Computed values

Q: What does LAK on r²SCAN geometries give for a Ga atom (neighbours O at 1.83, 1.85 and 1.90 Å; nearest metal Ga at 3.10 Å; 1.89 Å from the defect) with the most spin in its sphere at an O vacancy (charge +1; the missing O was bonded to 3 Ga; nearest metals Ga at 1.9 Å, Ga at 1.9 Å, Ga at 2.1 Å, Ga at 3.5 Å and Ga at 3.6 Å) in amorphous mixed oxide of indium, gallium and zinc in the atomic proportions 1:3:2 (remark: a learned potential made the glass; this form is never the stable one in HSE06)?
A: The net s spin on the atom (in its PAW sphere) is 0.154 electrons, the net p spin on the atom (in its PAW sphere) is 0.122 electrons and the net d spin on the atom (in its PAW sphere) is -0.002 electrons.

Q: What does harmonic transition-state theory on optB88-vdW//rev-vdW-DF2 give for the reaction Ir(CH2CHCHCH2)* + O* → Ir(CH2CHCCH2)* + OH* on Ir(111) (remark: the same calculation in rev-vdW-DF2 missed its lab check on barriers)?
A: The log10 of the forward rate constant in s⁻¹ (200 °C, per site at unit coverages) is -4.1, the log10 of the forward rate constant in s⁻¹ (300 °C, per site at unit coverages) is -1.2, the log10 of the forward rate constant in s⁻¹ (400 °C, per site at unit coverages) is 0.9 and the log10 of the backward rate constant in s⁻¹ (300 °C, per site at unit coverages) is 3.5.

Q: What does DD-r²SCAN give for Se on O's site in InGaZnO4 in P2/m (with its cations ordered, on the O site with 2 Ga + 2 Zn neighbours at a mean 2.03 Å, net spin 1 μB at charge +1 and 0 μB at charge 0, in a metastable form at charge 0) (remark: one charge is never the lowest (negative U); such values missed their lab check)?
A: The vertical emission energy if radiative (electron capture at charge +1) is 1.50 eV, the vertical photoionization energy (electron release from charge 0) is 3.12 eV, the vertical emission energy if radiative (hole capture at charge 0) is 0.96 eV and the vertical photoionization energy (hole release from charge +1) is 2.58 eV.

Q: What does r²SCAN+rVV10 give for butyltrihydroxysilane adsorbed on Ru (0001), bare (1.01 nm² cell)?
A: The molecular adsorption energy (negative if bound) is -1.70 eV.

Q: What does r²SCAN with semicore states give for an In atom (bonded to 6 O at 2.14 to 2.29 Å) in amorphous ternary oxide containing indium and zinc in a mole ratio of 5 to 1 (defect-free, quenched sample 1) (remark: such values missed their lab check, which had only other elements; a learned potential made the glass)?
A: The quadrupole coupling C_Q of ¹¹⁵In is 241 MHz.

Q: What does r²SCAN+rVV10 give for hydroxylated bixbyite In2O3(111), with 3.4 bridging OH per nm², after adsorbing 0.6 HF per nm² (1.78 nm² cell)?
A: The mean Bader charge (added F bonded to 1 In) is -0.79 e and the mean F-In bond length (added F bonded to 1 In) is 2.065 Å.

Q: What does transition-state theory on r²SCAN+rVV10 give for the reaction O-H* + MoCl5 → O-MoCl4* + HCl at a full inhibitor layer of butyl(dimethylamino)dimethylsilane (bound by SiMe2(nBu)(NMe2) + H* → SiC6H15* + C2H7N; 2.7 per nm²), less one molecule per cell, on amorphous Al$_{2}$O$_{3}$ surface with an OH density of 7.2 nm⁻² (1.11 nm² cell, gas at 10 Pa) (remark: not checked against measurements; an unconfirmed saddle; one patch of a glass that a learned potential made; the reference layer relaxed to a lower form; the slab has a lower form; with estimated vibrations)?
A: The Arrhenius activation energy of the reaction from the adsorbed state (400 °C) is 1.11 eV, the log10 of the prefactor of the reaction from the adsorbed state in s⁻¹ (400 °C) is 13.2, the log10 of the rate constant of the reaction from the adsorbed state in s⁻¹ (400 °C) is 4.9 and the log10 of the reaction probability per collision (400 °C) is -4.5.

Q: What does ωB97X-D3(BJ) give for gaseous CuH(hfac)⁺ (singlet, rearranged, cation of: (hexafluoroacetylacetonato)hydridocopper)?
A: The shortest Cu-H distance is 2.843 Å and the shortest Cu-O distance is 1.972 Å.

Task: estimate the scalar-relativistic r²SCAN result for a neutral Tc atom interacting with a neutral Sb atom in vacuum (lowest electronic state found, head-on collision, by centre-of-mass energy) (remark: not checked against measurements).
Answer: distance of closest approach (at 300 eV) 0.957 Å, distance of closest approach (at 1000 eV) 0.706 Å and distance of closest approach (at 3000 eV) 0.507 Å

Q: What does r²SCAN+rVV10//rev-vdW-DF2 give for CH$_{2}$NCH$_{2}$* dissociation to CH$_{2}$NCH* + H* at the (111) surface of copper (remark: not checked against measurements)?
A: The reaction energy (each species adsorbed separately) is 0.59 eV.

Task: estimate the HISS result for an interstitial O2 molecule in amorphous In-Ga oxide (In:Ga = 3:1) (at a site beside a void where it rests at charge 0 as a triplet O2 molecule, with O bonded to no metal, and O bonded to no metal, Fermi level at the conduction band minimum, against O2 gas) (remark: a learned potential made the glass; not checked against measurements, and a related check on crystals missed; without dispersion; one site in one model).
Answer: formation energy (charge 0) 1.22 eV, formation energy (charge -1) -0.02 eV and formation energy (charge -2) -0.64 eV

Q: What does LAK ΔSCF on r²SCAN geometries give for a metal with a share of the trapped electrons at interstitial H (charge -1; with two electrons trapped on metals) in amorphous ternary oxide containing indium and gallium in a mole ratio of 2 to 1 (remark: not checked against measurements; a learned potential made the glass; some sites may ionize in a larger cell; some sites aren't minima in HSE06; some sites include a lasting rearrangement of the glass; most sites are probably less stable than at charge +1)?
A: The scatter (1σ) of the core-level In 3d binding-energy shift (over 11 sites where that is In) is 0.29 eV.

Q: What does HSE06 give for B$_{S}$ in zinc-blende CdS in F$\bar{4}$3m?
A: The distance from the B atom to its nearest neighbour, S (charge +3) is 1.82 Å, the displacement of the B atom from the lattice site (charge +3) is 3.08 Å, the distance from the B atom to its nearest neighbour, S (charge +1) is 1.83 Å, the displacement of the B atom from the lattice site (charge +1) is 2.91 Å, the distance from the B atom to its nearest neighbour, Cd (charge -1) is 2.24 Å and the displacement of the B atom from the lattice site (charge -1) is 0.08 Å.

Q: What does r²SCAN+rVV10 give for the reaction [C5H7O2]* + Mo(MeCp)(CO)2(NO) → [C5H7O2]Mo(MeCp)(CO)(NO)* + CO (Mo(MeCp)(CO)2(NO) = dicarbonyl(methylcyclopentadienyl)(nitrosyl)molybdenum) at a full inhibitor layer of acetylacetone (enol) (bound by Hacac → C5H7O2* + ½ H2; 3.4 per nm²), less one molecule per cell, on bare (100) face of TiN (1.78 nm² cell) (remark: an unconfirmed saddle)?
A: The reacting Mo-O distance at the transition state is 2.41 Å and the reacting Mo-C distance at the transition state is 2.57 Å.

Task: estimate the rev-vdW-DF2 result for the band of the skeletal bend at N bonded to two C and Hf (mixed with the skeletal bend at Hf bonded to five N; the higher in wavenumber of 2 such; 2 modes per cell) at the reacting site after the step N-H* + Hf(NEtMe)4 → N-Hf(NEtMe)3* + HNEtMe on SiO$_{2}$(101) (α-cristobalite, 4.9 NH$_{2}$/nm²) (1.6 nm² cell) (remark: not checked against measurements; one of several forms of this termination; the product may have lower forms).
Answer: infrared intensity (per cell, field normal to the surface) 12 km/mol

Q: What does r²SCAN+rVV10//rev-vdW-DF2 give for CH$_{2}$C(CH$_{2}$)O* dissociation to CH$_{2}$C(CH)O* + H* at the (111) surface of platinum (remark: the same calculation in rev-vdW-DF2 missed its lab check)?
A: The activation barrier from the adsorbed reactant is 1.06 eV.

Task: estimate the ωB97M-V/C-PCM//B3LYP-D4 result for Si-Ge bond oxidation in an aqueous medium with H$_{2}$O$_{2}$ as the oxidizing agent (SiGe represented by a SiH$_{2}$(OH)-Ge(SiH$_{3}$)$_{3}$ cluster) (3 further explicit waters, etchant at 1 mol/L, an alternative to the lowest path found, multistep oxidation) (remark: this method missed its lab check; ωB97M-V's barriers for Ge and SiGe are far above those from measured etch rates).
Answer: Gibbs energy barrier at 25 °C (largest rise from the reactants or any minimum reached first) 91.7 kJ/mol

Task: estimate the r²SCAN result for TaN in P$\bar{6}$m2 (WC-type structure, in shear on (0001) along [2-1-10], other stresses relaxed) (remark: not checked against measurements; approximate; only a few wavevectors were tested).
Answer: true stress at the first instability (an elastic one) 34.0 GPa and engineering shear strain at the first instability 16.4 %

Task: estimate the LC-ωPBE-D3(BJ)/SMD//B3LYP-D4 with no outer waters result for the aqueous conversion of [Ce(NO3)(OH)(H2O)6]⁺ (distorted tricapped trigonal prismatic, doublet, ligand bound by 2 O) to [Ce(NO3)(OH)(H2O)5]⁺ (dodecahedral, doublet, ligand bound by 2 O) (balanced by liquid water; ligand, in any protonation state: nitrate) (remark: not checked against measurements).
Answer: standard Gibbs energy change at 25 °C 2.1 kJ/mol

Q: What does rev-vdW-DF2//r²SCAN+rVV10 give for the etch step (*Ge)GeCl3 + *Ge-Cl → *Ge-*Ge + GeCl4(g), where the two that stay were already bonded before the step (GeCl4 leaving, with a neighbour's Cl; once the site has reacted with 2 Cl2) on Ge(100)-(2×1), with one Cl on each dimer atom (1.28 nm² cell) (remark: not checked against measurements; includes the strain of a crowded layer)?
A: The reaction energy (to the adsorbed products, before desorption) is -0.37 eV.

Q: What does r²SCAN+rVV10 give for the reaction Si-O + NH3 → Si-NH2 + H-O of one molecule with one Si-O bond in organosilicate glass (SiCOH) with 25% of its bridges as Si-CH$_{2}$-Si (Si$_{32}$C$_{16}$O$_{48}$H$_{32}$ model) (at one 1.62 Å bond picked for a low transition state, with the attacked Si bonded to 4 O, and the leaving O to 2 Si at an angle of 162° to the bond, before the molecule comes) (remark: the glass is a bond-switching model)?
A: The Bader charge of the attacked Si is 3.28 e and the Bader charge of the leaving O is -1.64 e.

Q: What does r²SCAN + a Boltzmann size-effect model give for L12 TiIr$_{3}$ ((110) top surface, current along [001], single crystal with fully diffuse surfaces) (remark: not checked against measurements; its bulk resistivity comes from a calculation that missed its lab check)?
A: The square-wire resistivity at 295 K (5 nm wide) is 30.6 μΩ cm, the square-wire resistivity at 295 K (10 nm wide) is 21.5 μΩ cm and the square-wire resistivity at 295 K (20 nm wide) is 16.9 μΩ cm.

Task: estimate the scalar-relativistic Hartree-Fock result for a neutral Ag atom interacting with a neutral Pt atom in vacuum (lowest electronic state found, relative to the separate atoms) (remark: not checked against measurements).
Answer: interaction energy (0.9 Å apart) 449.8 eV and interaction energy (1 Å apart) 281.1 eV

Task: estimate the r²SCAN+rVV10 result for a rutile-type TiO$_{2}$–SnO$_{2}$ superlattice with (100) interfaces (2 and 1 cation planes in turn, stress-free, space group Pnn2) (remark: not checked against measurements; the rutile cell can't hold a distortion that may lower it).
Answer: effective coordination number of Sn 6, largest displacement of Sn from its ideal site 0.00 Å and largest displacement of O from its ideal site 0.07 Å